First-principles data

Within HISS, monoclinic Rb2SiGeH6 (Pm, monoclinic) is found to have an electron effective mass of 0.64 m_0.
rhombohedral AuInSn (R-3m, rhombohedral) was studied in WC, where its electronic density of states near the Fermi level (within about 0.2 eV) equals 0.379 states/eV per atom.